Calculated properties

At the r2SCAN molecular dynamics level, one impact of a neutral 5 eV Cl atom on reconstructed β-Si3N4(0001) surface, free of adsorbates (incident along the normal, aimed at a point 0.1 Å from the highest Si atom, on a line that passes 0.10 Å from Si 0.6 Å below the top and 1.66 Å from N at the top, slab at 0 K, at the moment of the greatest force on the projectile) (remark: one trajectory, not a mean) shows a force acting on the projectile of 21.4 eV/Å, an internuclear distance between the projectile and the closest Si atom of 1.66 Å, an instantaneous penetration depth of the projectile from the topmost host atom (negative above it) of -1.14 Å and an E_kin of the projectile of 1.08 eV.
At the HSE06 ΔSCF on r2SCAN+rVV10 geometries level, a C atom (in C4H12NOSi; bonded to N and 3 C) of the adsorbed product of the step O-SiH2(NHtBu)* + OH → O-SiH(NHtBu)(OH)* + H (earlier: SiH2(NHtBu)2 binds at O-H and loses NHtBu as tBuNH2) on SiO2(101) (α-cristobalite, single SiOH: 4.9 nm⁻²) (at a coverage of 0.61/nm²) (remark: not checked against measurements; the product may have lower forms) shows a core-level C 1s binding-energy shift (relative to C bonded to N and 3 C in gaseous SiH2(NHtBu)2) of 0.23 eV.
According to PBEsol on HSE06 geometries, P on C's site next to vanadium (V, which isn't a vacancy) on Si's site in 4H-SiC in P63mc (4H polytype, charge +1, spin 1/2, on the quasi-cubic site of C and the quasi-cubic site of Si, about Cs symmetry, nucleus: C with 4 Si at 1.86 to 1.89 Å, 4.03 Å from the atom with the most spin, mean of 2 alike) has an A_iso(¹³C) of 11.2 MHz, an axial component b of the carbon-13 hyperfine tensor (A∥ = a + 2b) of 1.10 MHz and a spin density integrated over the atom's Voronoi cell of 0.010 electrons.
According to r2SCAN on HSE06 geometries, the (Mg_Al–V_Al) defect complex in w-aluminum nitride (charge 0, spin 1, about Cs symmetry, nucleus: Al with 4 N at 1.87 to 1.88 Å, 5.11 Å from the atom with the most spin, mean of 2 alike) (remark: the ground state is unsure; may be spin-contaminated) has an e²qQ/h of ²⁷Al of 2.70 MHz and a spin density integrated over the atom's Voronoi cell of -0.001 electrons.